{"compound": "zinc blende AlAs", "space_group": "F-43m", "system": "substitutional Be impurity at the Al site paired with H in an interstitial position (Be(Al)–H(i)), charge 0, atom: Be with 3 As at 2.23 Å, part of the defect", "method": "r²SCAN ΔSCF", "remark": "such values missed their lab check, which had only other elements; one k-point can split like atoms by about 0.3 eV; functionals differ on Be's initial-state shifts; less sure, as charge may have moved towards the hole", "final-state (screening) part of the Be 1s shift (relative to Be on Al's site at charge -1) [eV]": 0.20}